NH<sub>2</sub>/NH-terminated amorphous Si<sub>3</sub>N<sub>4</sub> (4.3 NH<sub>2</sub>/nm², 4.3 NH/nm²), Mo(CO)6 adsorbed on a full inhibitor layer of butylamine (bound by BuNH2 → C4H11N*; 1.7 per nm²), surface cell area 1.16 nm²; transition-state theory on HSE06-D3(BJ)//r2SCAN+rVV10 (remark: not checked against measurements; one patch of a glass that a learned potential made; the slab has a lower form; with estimated vibrations); activation energy for molecular desorption from the Arrhenius equation at 250 °C 0.52 eV; base-10 logarithm of the rate constant for desorption of the intact molecule in s⁻¹ at 150 °C 10.2; base-10 logarithm of the rate constant for desorption of the intact molecule in s⁻¹ at 250 °C 11.4; base-10 logarithm of the rate constant for desorption of the intact molecule in s⁻¹ at 350 °C 12.2